Calculated properties

formula; case; method; remark; result
a-InGaZnO4 (cooling rate 270 K/ps); O atom (bonded to 2 In and 1 Ga at 1.92 to 2.12 Å), quenched structure 8, no defects; r²SCAN with semicore states; "such values missed their lab check; a learned potential made the glass"; NQCC C_Q for ¹⁷O 5.47 MHz
In2O3 in the amorphous phase; "O atom (bonded to 4 In; 3.35 Å from the defect) at interstitial H (charge -1; as a hydroxyl; nearest metals In at 2.9 Å, In at 2.9 Å, In at 2.9 Å, In at 3.0 Å and In at 3.0 Å)"; r2SCAN; "such values missed their lab check; a learned potential made the glass; it may ionize in a larger cell; metals trap two of the electrons, and in HSE06 such forms are almost never as stable as charge +1; includes a lasting rearrangement of the glass; the sign means little, as η is near 1"; "NQCC C_Q for ¹⁷O 2.46 MHz; quadrupole asymmetry parameter η 0.97"
non-crystalline In–Ga–Zn oxide with [In]:[Ga]:[Zn] = 5:1:3; "O atom (bonded to 4 In; 3.65 Å from the defect) at an O vacancy (charge +2; the missing O was bonded to 2 In and 2 Zn; nearest metals Zn at 2.3 Å, In at 2.6 Å, Zn at 2.8 Å, In at 2.8 Å and Ga at 3.1 Å)"; HSE06 on r²SCAN geometries; "such values missed their lab check; a learned potential made the glass; includes a lasting rearrangement of the glass"; NQCC C_Q for ¹⁷O -1.22 MHz
non-crystalline In–Ga–Zn oxide with [In]:[Ga]:[Zn] = 4:1:1; "O atom (bonded to 3 In and 1 Ga; 3.94 Å from the defect) at interstitial H (charge +1; as a hydroxyl; nearest metals In at 2.7 Å, In at 2.8 Å, In at 2.9 Å, In at 3.0 Å and In at 3.1 Å)"; LAK on r²SCAN geometries; "such values missed their lab check; a learned potential made the glass; includes a lasting rearrangement of the glass"; NQCC C_Q for ¹⁷O 3.23 MHz
amorphous In-Ga-Zn oxide (In:Ga:Zn = 3:1:1); "O atom (bonded to 2 In and 1 Ga; to 3 In and 1 Ga without the defect; 2.41 Å from the defect) at an O vacancy (charge +2; the missing O was bonded to 4 In; nearest metals In at 2.4 Å, Ga at 2.4 Å, In at 2.6 Å, In at 2.7 Å and In at 2.7 Å)"; r2SCAN; "such values missed their lab check; a learned potential made the glass; the structure isn't a minimum in HSE06"; "NQCC C_Q for ¹⁷O 1.32 MHz; quadrupole asymmetry parameter η 0.39"
non-crystalline In–Ga–Zn oxide with [In]:[Ga]:[Zn] = 1:1:4; "O atom (bonded to 2 In and 1 Ga; to 3 In and 1 Ga without the defect; 2.18 Å from the defect) at an O vacancy (charge +2; the missing O was bonded to 1 In, 1 Ga and 1 Zn; nearest metals Ga at 1.9 Å, In at 2.1 Å, Zn at 2.3 Å, Zn at 3.2 Å and Zn at 3.3 Å)"; r2SCAN; "such values missed their lab check; a learned potential made the glass; includes a lasting rearrangement of the glass"; "NQCC C_Q for ¹⁷O 4.18 MHz; quadrupole asymmetry parameter η 0.12"
amorphous gallium zinc oxide with an atomic Ga:Zn ratio of 1:5; "O atom (bonded to 4 Zn; 3.51 Å from the defect) at an O vacancy holding two H (charge 0; as two H on metals; the missing O was bonded to 4 Zn; nearest metals Zn at 1.7 Å, Zn at 1.8 Å, Zn at 2.8 Å, Zn at 2.9 Å and Zn at 3.7 Å)"; LAK on r²SCAN geometries; "such values missed their lab check; a learned potential made the glass; the sign means little, as η is near 1"; NQCC C_Q for ¹⁷O -1.90 MHz
amorphous indium zinc oxide with an atomic In:Zn ratio of 1:1; O atom (bonded to 1 In and 2 Zn at 1.90 to 2.16 Å), quenched structure 4, no defects; r²SCAN with semicore states; "such values missed their lab check; a learned potential made the glass"; NQCC C_Q for ¹⁷O -2.74 MHz
amorphous In-Ga-Zn oxide (In:Ga:Zn = 1:3:2); "O atom (bonded to 3 Ga; 3.70 Å from the defect) at interstitial H (charge -1; as a hydroxyl; nearest metals Ga at 2.5 Å, Zn at 2.5 Å, Ga at 2.6 Å, In at 3.0 Å and Zn at 3.4 Å)"; LAK on r²SCAN geometries; "such values missed their lab check; a learned potential made the glass; metals trap two of the electrons, and in HSE06 such forms are almost never as stable as charge +1"; NQCC C_Q for ¹⁷O 5.73 MHz
amorphous gallium zinc oxide with an atomic Ga:Zn ratio of 2:1; "O atom (bonded to 3 Ga; 3.23 Å from the defect) at an O vacancy holding one H (charge +1; as H on metal; the missing O was bonded to 2 Ga and 1 Zn; nearest metals Ga at 1.8 Å, Zn at 2.2 Å, Ga at 2.8 Å, Ga at 3.1 Å and Ga at 3.3 Å)"; r2SCAN; "such values missed their lab check; a learned potential made the glass"; "NQCC C_Q for ¹⁷O 5.88 MHz; quadrupole asymmetry parameter η 0.66"
non-crystalline In–Ga–Zn oxide with [In]:[Ga]:[Zn] = 1:4:1; O atom (bonded to 2 Ga and 1 Zn at 1.84 to 2.02 Å), quenched structure 1, no defects; LAK on r²SCAN geometries; "such values missed their lab check; a learned potential made the glass"; NQCC C_Q for ¹⁷O 4.52 MHz
amorphous In-Zn oxide (In:Zn = 1:2); O atom (bonded to 2 In and 2 Zn at 1.94 to 2.34 Å), defect-free, quenched sample 2; r²SCAN with semicore states; "such values missed their lab check; a learned potential made the glass; the sign means little, as η is near 1"; NQCC C_Q for ¹⁷O -2.03 MHz
non-crystalline In–Ga–Zn oxide with [In]:[Ga]:[Zn] = 2:1:1; "O atom (bonded to 1 In, 1 Ga and 2 Zn; 3.46 Å from the defect) at an O vacancy (charge +2; the missing O was bonded to 3 In and 1 Zn; nearest metals In at 2.2 Å, In at 2.6 Å, Zn at 2.7 Å, In at 2.7 Å and In at 3.3 Å)"; LAK on r²SCAN geometries; "such values missed their lab check; a learned potential made the glass; includes a lasting rearrangement of the glass"; NQCC C_Q for ¹⁷O 3.57 MHz
amorphous indium gallium oxide with an atomic In:Ga ratio of 3:1; "O atom (bonded to 3 In and 1 Ga; 3.29 Å from the defect) at interstitial H (charge -1; as a hydroxyl; nearest metals In at 2.6 Å, In at 2.7 Å, In at 2.8 Å, In at 2.9 Å and In at 3.1 Å)"; LAK on r²SCAN geometries; "such values missed their lab check; a learned potential made the glass; it may ionize in a larger cell; metals trap two of the electrons, and in HSE06 such forms are almost never as stable as charge +1"; NQCC C_Q for ¹⁷O 1.66 MHz
amorphous In-Ga-Zn oxide (In:Ga:Zn = 5:1:6); "O atom (bonded to 4 Zn; 2.90 Å from the defect) at an O vacancy holding one H (charge -1; as H on metal; the missing O was bonded to 2 In and 2 Zn; nearest metals Zn at 1.8 Å, In at 2.0 Å, Zn at 2.3 Å, In at 2.7 Å and In at 3.7 Å)"; r2SCAN; "such values missed their lab check; a learned potential made the glass; it may ionize in a larger cell; metals trap two of the electrons, and in HSE06 such forms are almost never as stable as charge +1; the sign means little, as η is near 1"; "NQCC C_Q for ¹⁷O 2.43 MHz; quadrupole asymmetry parameter η 0.93"
non-crystalline In–Ga–Zn oxide with [In]:[Ga]:[Zn] = 2:3:1; "O atom (bonded to 3 Ga; 2.87 Å from the defect) at interstitial H (charge -1; as H on metal; nearest metals Ga at 1.5 Å, Ga at 1.9 Å, Ga at 3.1 Å, Ga at 3.6 Å and In at 3.8 Å)"; r2SCAN; "such values missed their lab check; a learned potential made the glass; usually not the lowest form at this charge; includes a lasting rearrangement of the glass"; "NQCC C_Q for ¹⁷O 5.40 MHz; quadrupole asymmetry parameter η 0.42"
amorphous In-Ga-Zn oxide (In:Ga:Zn = 2:2:1); O atom (bonded to 2 Ga and 1 Zn at 1.82 to 2.04 Å), defect-free, quenched sample 4; r²SCAN with semicore states; "such values missed their lab check; a learned potential made the glass"; NQCC C_Q for ¹⁷O 6.13 MHz
amorphous In-Ga oxide (In:Ga = 1:5); "O atom (bonded to 3 Ga; 2.89 Å from the defect) at an O vacancy holding one H (charge -1; as H on metal; the missing O was bonded to 1 In and 2 Ga; nearest metals Ga at 1.9 Å, In at 2.0 Å, Ga at 2.4 Å, Ga at 3.4 Å and Ga at 3.6 Å)"; LAK on r²SCAN geometries; "such values missed their lab check; a learned potential made the glass; metals trap two of the electrons, and in HSE06 such forms are almost never as stable as charge +1"; NQCC C_Q for ¹⁷O 5.02 MHz
non-crystalline In–Ga–Zn oxide with [In]:[Ga]:[Zn] = 10:1:1; "O atom (bonded to 4 In; 3.84 Å from the defect) at an O vacancy (charge +2; the missing O was bonded to 2 In and 1 Ga; nearest metals In at 2.0 Å, In at 2.2 Å, Ga at 2.3 Å, In at 3.6 Å and Zn at 3.8 Å)"; r2SCAN; "such values missed their lab check; a learned potential made the glass; includes a lasting rearrangement of the glass"; "NQCC C_Q for ¹⁷O 1.61 MHz; quadrupole asymmetry parameter η 0.73"
amorphous In-Ga-Zn oxide (In:Ga:Zn = 1:2:1); "O atom (bonded to 2 Ga and 1 Zn; 2.92 Å from the defect) at an O vacancy holding two H (charge +2; as one H on metal and a hydroxyl; the missing O was bonded to 1 Ga and 3 Zn; nearest metals Zn at 1.8 Å, Zn at 1.9 Å, Zn at 2.1 Å, Ga at 2.4 Å and In at 3.4 Å)"; r2SCAN; "such values missed their lab check; a learned potential made the glass"; "NQCC C_Q for ¹⁷O 4.95 MHz; quadrupole asymmetry parameter η 0.18"
amorphous In-Ga-Zn oxide (In:Ga:Zn = 1:3:6); "O atom (bonded to 1 Ga and 3 Zn; 3.24 Å from the defect) at an O vacancy (charge 0; the missing O was bonded to 1 Ga and 3 Zn; nearest metals Zn at 1.4 Å, Zn at 1.6 Å, Zn at 2.0 Å, Ga at 2.5 Å and Zn at 2.9 Å)"; LAK on r²SCAN geometries; "such values missed their lab check; a learned potential made the glass"; NQCC C_Q for ¹⁷O -4.73 MHz
amorphous In-Ga-Zn oxide (In:Ga:Zn = 3:1:2); "O atom (bonded to 3 In and 1 Ga; 3.48 Å from the defect) at interstitial H (charge -1; as a hydroxyl; nearest metals Zn at 2.2 Å, In at 2.5 Å, In at 2.7 Å, Ga at 3.3 Å and Ga at 3.3 Å)"; HSE06 on r²SCAN geometries; "such values missed their lab check; a learned potential made the glass; the structure isn't a minimum in HSE06; it may ionize in a larger cell; metals trap two of the electrons, and in HSE06 such forms are almost never as stable as charge +1; includes a lasting rearrangement of the glass"; NQCC C_Q for ¹⁷O -3.43 MHz
amorphous indium gallium oxide with an atomic In:Ga ratio of 1:1; "O atom (bonded to 2 In and 1 Ga; 3.81 Å from the defect) at an O vacancy (charge 0; the missing O was bonded to 4 In; nearest metals In at 1.7 Å, In at 2.1 Å, In at 2.5 Å, In at 2.6 Å and Ga at 3.8 Å)"; LAK on r²SCAN geometries; "such values missed their lab check; a learned potential made the glass; includes a lasting rearrangement of the glass"; NQCC C_Q for ¹⁷O -3.66 MHz
Ga2O3 in the amorphous phase; "O atom (bonded to 3 Ga; 2.42 Å from the defect) at an O vacancy holding one H (charge -1; as H on metal; the missing O was bonded to 3 Ga; nearest metals Ga at 1.7 Å, Ga at 1.8 Å, Ga at 2.5 Å, Ga at 3.0 Å and Ga at 3.7 Å)"; LAK on r²SCAN geometries; "such values missed their lab check; a learned potential made the glass; metals trap two of the electrons, and in HSE06 such forms are almost never as stable as charge +1"; NQCC C_Q for ¹⁷O 5.66 MHz
amorphous In-Ga-Zn oxide (In:Ga:Zn = 4:2:3); "O atom (bonded to 1 In and 2 Ga; 2.47 Å from the defect) at interstitial H (charge -1; as H on metal; nearest metals In at 1.9 Å, Ga at 2.0 Å, Ga at 2.1 Å, Ga at 2.8 Å and Zn at 3.4 Å)"; r2SCAN; "such values missed their lab check; a learned potential made the glass; usually not the lowest form at this charge"; "NQCC C_Q for ¹⁷O 5.51 MHz; quadrupole asymmetry parameter η 0.16"
amorphous indium zinc oxide with an atomic In:Zn ratio of 5:1; O atom (bonded to 4 In at 2.09 to 2.39 Å), quenched structure 2, no defects; r2SCAN; "such values missed their lab check; a learned potential made the glass"; "NQCC C_Q for ¹⁷O -1.05 MHz; quadrupole asymmetry parameter η 0.31"
non-crystalline In–Ga–Zn oxide with [In]:[Ga]:[Zn] = 2:1:3; "O atom (bonded to 2 In and 1 Ga; 2.49 Å from the defect) at an O vacancy (charge +2; the missing O was bonded to 1 In, 1 Ga and 2 Zn; nearest metals Zn at 1.8 Å, In at 2.1 Å, Zn at 2.5 Å, Ga at 2.7 Å and Zn at 3.1 Å)"; LAK on r²SCAN geometries; "such values missed their lab check; a learned potential made the glass; includes a lasting rearrangement of the glass"; NQCC C_Q for ¹⁷O 5.83 MHz
amorphous gallium zinc oxide with an atomic Ga:Zn ratio of 1:1; "O atom (bonded to 2 Ga and 1 Zn; 2.98 Å from the defect) at an O vacancy (charge 0; the missing O was bonded to 1 Ga and 2 Zn; nearest metals Ga at 1.4 Å, Zn at 1.6 Å, Zn at 2.2 Å, Ga at 3.1 Å and Ga at 3.5 Å)"; r2SCAN; "such values missed their lab check; a learned potential made the glass"; "NQCC C_Q for ¹⁷O 4.72 MHz; quadrupole asymmetry parameter η 0.50"